Q: What does PET-OMAD-S (machine-learned potential) give for CdZrCu4 [F-43m]?
A: The polycrystalline longitudinal sound velocity is 4.818 km s⁻¹, the isotropic aggregate VS is 2.581 km s⁻¹ and the elastic Debye temperature θD is 355.7 K.

Q: What does SevenNet-0 (machine-learned potential) give for TiRhCoPb [No. 216] (remark: not the ground state)?
A: The polycrystalline longitudinal sound velocity is 3.982 km s⁻¹, the isotropic aggregate VS is 0.885 km s⁻¹ and the elastic Debye temperature θD is 119.3 K.